First-principles data

rev-vdW-DF2 run on Ru(C6H6)(tmm) adsorbed on Ru(0001) precovered with 12.6 O per nm², 1.59 nm² cell, tmm: trimethylenemethane (remark: this method missed its lab check on clean surfaces; includes a transfer of charge that depends on the cell, and is probably overstated; it binds differently on the clean surface) finished: change in adsorption energy from the clean surface (positive if weaker) = 0.75 eV
optB88-vdW//rev-vdW-DF2 run on atomic H adsorbed on Mo(110) precovered with 2.3 (Cp) per nm², 1.75 nm² cell (remark: the same calculation in rev-vdW-DF2 missed its lab check on clean surfaces; the clean surface's cell may differ in width) finished: change in adsorption energy from the clean surface (positive if weaker) = 0.01 eV